DFT results

We ran hybrid DFT (HSE06) on Pt3PdZr3As4 in Cm and found that its average distance between Pt and its 7 nearest neighbours is 2.626 Å and its average distance between Pd and its 7 nearest neighbours is 2.632 Å.